Simulation summary

According to GW (G0W0@LDA), tausonite (strontium titanium oxide) has a calculated electronic band gap of 3.3 eV. Experiment gives it a band gap of 3.1 eV (perovskite, indirect).

According to HSE06, α-Bi2SeO5 (-3% biaxial strain in the (100) plane) has a calculated electronic band gap of 4.0 eV.

At the HSE06@PBE level, KLiTa2O6 (space group R3) shows a calculated electronic band gap of 4.5 eV.

At the PBE level, MgPb3O4 (space group I4mm) shows a calculated electronic band gap of 2.1 eV.